Computed values

| Compound | Method | Result |
|---|---|---|
| Fm-3m LaBi(100) on Pbca ZnAs(100) | r2SCAN+rVV10 | minimum distance across the interface d_min 2.76 Å; interface dipole barrier -1.04 eV |
| film of Nb3Os on SiGe(110) | r²SCAN | interface energy 0.58 J/m2 |